amorphous InGaZnO4 of low density (5.24 g/cm³), O atom (bonded to 3 In and 1 Zn at 1.96 to 2.35 Å), defect-free, quenched sample 3 / LAK on r²SCAN geometries (remark: such values missed their lab check; a learned potential made the glass) / C_Q(¹⁷O): 2.62 MHz